With HSE06, we obtain for MgZnSe2 in R-3m a computed band gap of 1.2 eV.
Calculations on trigonal Ba3FeBi2O9 in #164 (applied [11-20]–[1-100] shear of +2.25%) with PBEsol yield a net spin moment of 0.2 μ_B/atom.